DFT results

An O atom (bonded to 3 Ga; to 3 Ga and 1 Zn without the defect; 3.37 Å from the defect) at interstitial H (charge -1; as a hydroxyl; nearest metals Zn at 2.2 Å, Zn at 2.3 Å, Ga at 2.4 Å, Ga at 2.5 Å and Zn at 2.6 Å) in amorphous oxide of Ga and Zn in the atomic ratio 1:1 was studied in HSE06 on r²SCAN geometries (remark: such values missed their lab check; a learned potential made the glass; metals trap two of the electrons; includes a lasting rearrangement of the glass), where its nuclear quadrupole coupling constant C_Q of ¹⁷O equals 4.80 MHz.
Within HSE06 on r²SCAN geometries, an O atom (neighbours In at 2.08 Å (which has 4 O), In at 2.19 Å (5 O), In at 2.22 Å (5 O); 2.12 Å from the defect) at an O vacancy with one H 4.0 Å away (charge -1; as H on metal; the missing O was bonded to 4 In; the metals nearest to the vacant site are In at 1.7 Å, In at 1.9 Å, In at 2.0 Å, Zn at 3.7 Å and Ga at 3.8 Å) in In-Ga-Zn oxide (amorphous, 4:1:1 metal atomic ratio) (remark: such values missed their lab check; a learned potential made the glass; metals trap two of the electrons, and in HSE06 such forms are almost never as stable as charge +1) is found to have a nuclear quadrupole coupling constant C_Q of ¹⁷O of 6.10 MHz and a quadrupolar asymmetry of 0.15.
An O atom (bonded to 1 In and 2 Ga; 3.08 Å from the defect) at an O vacancy (charge +2; the missing O was bonded to 1 In and 2 Ga; nearest metals Ga at 2.1 Å, In at 2.3 Å, Ga at 3.1 Å, Ga at 3.5 Å and In at 3.6 Å) in amorphous oxide of In and Ga in the atomic ratio 1:5 was studied in HSE06 on r²SCAN geometries (remark: such values missed their lab check; a learned potential made the glass), where its nuclear quadrupole coupling constant C_Q of ¹⁷O equals 6.19 MHz.
An O atom (bonded to 4 Zn at 1.94 to 2.02 Å) (the lower in coupling of 2 such) in amorphous oxide of In and Zn in the atomic ratio 1:5 (pristine, quenched model 4) was studied in HSE06 on r²SCAN geometries (remark: such values missed their lab check; a learned potential made the glass), where its nuclear quadrupole coupling constant C_Q of ¹⁷O equals -1.57 MHz.
An O atom (bonded to 1 Ga and 2 Zn; 3.74 Å from the defect) at an O vacancy (charge 0; the missing O was bonded to 2 Ga and 1 Zn; nearest metals Ga at 1.5 Å, Ga at 1.6 Å, Zn at 1.6 Å, Zn at 3.7 Å and Ga at 3.8 Å) in amorphous oxide of Ga and Zn in the atomic ratio 2:1 was studied in LAK on r²SCAN geometries (remark: such values missed their lab check; a learned potential made the glass), where its nuclear quadrupole coupling constant C_Q of ¹⁷O equals 6.06 MHz.
Within HSE06 on r²SCAN geometries, an O atom (bonded to 3 In and 1 Zn; 3.17 Å from the defect) at an O vacancy holding two H (charge 0; as two H on metals; the missing O was bonded to 4 In; nearest metals In at 2.1 Å, In at 2.3 Å, In at 2.4 Å, In at 2.8 Å and Zn at 3.7 Å) in amorphous oxide of In and Zn in the atomic ratio 2:1 (remark: such values missed their lab check; a learned potential made the glass) is found to have a nuclear quadrupole coupling constant C_Q of ¹⁷O of -2.12 MHz.
Within HSE06 on r²SCAN geometries, an O atom (bonded to 2 In and 1 Ga; 2.37 Å from the defect) at an O vacancy (charge +2; the missing O was bonded to 4 In; nearest metals In at 1.8 Å, In at 2.3 Å, In at 2.5 Å, In at 2.8 Å and Ga at 3.5 Å) in amorphous oxide of In and Ga in the atomic ratio 2:1 (remark: such values missed their lab check; a learned potential made the glass; includes a lasting rearrangement of the glass) is found to have a nuclear quadrupole coupling constant C_Q of ¹⁷O of -5.35 MHz.
An O atom (bonded to 2 In and 1 Ga; 2.80 Å from the defect) at an O vacancy holding one H (charge -1; as H on metal; the missing O was bonded to 2 In and 2 Zn; nearest metals Zn at 1.9 Å, In at 2.1 Å, Zn at 2.7 Å, In at 3.0 Å and Ga at 3.2 Å) in amorphous In-Ga-Zn oxide (In:Ga:Zn = 1:1:2) was studied in LAK on r²SCAN geometries (remark: such values missed their lab check; a learned potential made the glass; metals trap two of the electrons, and in HSE06 such forms are almost never as stable as charge +1), where its nuclear quadrupole coupling constant C_Q of ¹⁷O equals 3.75 MHz.
Within HSE06 on r²SCAN geometries, an O atom (bonded to 1 In and 2 Ga; 3.19 Å from the defect) at an O vacancy holding one H (charge -1; as H on metal; the missing O was bonded to 2 Ga; nearest metals Ga at 1.4 Å, Ga at 1.7 Å, Ga at 2.6 Å, In at 2.9 Å and In at 3.5 Å) in amorphous oxide of In and Ga in the atomic ratio 1:2 (remark: such values missed their lab check; a learned potential made the glass; metals trap two of the electrons, and in HSE06 such forms are almost never as stable as charge +1) is found to have a nuclear quadrupole coupling constant C_Q of ¹⁷O of 5.42 MHz.
An O atom (bonded to 2 Ga and 1 Zn; 2.83 Å from the defect) at interstitial H (charge -1; as H on metal; nearest metals Ga at 1.7 Å, Zn at 1.7 Å, Zn at 2.7 Å, Ga at 3.3 Å and Ga at 3.3 Å) in glassy InGaZnO<sub>4</sub> was studied in DFT-r2SCAN (remark: such values missed their lab check; a learned potential made the glass; usually not the lowest form at this charge; includes a lasting rearrangement of the glass), where its nuclear quadrupole coupling constant C_Q of ¹⁷O equals 5.97 MHz and its quadrupolar asymmetry equals 0.18.
An O atom (bonded to 4 In; 3.86 Å from the defect) at interstitial H (charge -1; as a hydroxyl; nearest metals In at 2.3 Å, In at 2.6 Å, In at 2.7 Å, In at 2.9 Å and In at 3.0 Å) in glassy In<sub>2</sub>O<sub>3</sub> was studied in HSE06 on r²SCAN geometries (remark: such values missed their lab check; a learned potential made the glass; metals trap two of the electrons, and in HSE06 such forms are almost never as stable as charge +1; includes a lasting rearrangement of the glass), where its nuclear quadrupole coupling constant C_Q of ¹⁷O equals -1.98 MHz.
Within DFT-r2SCAN, an O atom (bonded to 1 In, 2 Ga and 1 Zn; 3.63 Å from the defect) at an O vacancy (charge 0; the missing O was bonded to 1 In, 1 Ga and 1 Zn; nearest metals In at 2.3 Å, Zn at 2.3 Å, Ga at 2.6 Å, Ga at 2.6 Å and Zn at 3.2 Å) in amorphous In-Ga-Zn oxide (In:Ga:Zn = 1:4:1) (remark: such values missed their lab check; a learned potential made the glass; it may ionize in a larger cell; includes a lasting rearrangement of the glass) is found to have a nuclear quadrupole coupling constant C_Q of ¹⁷O of 3.70 MHz and a quadrupolar asymmetry of 0.78.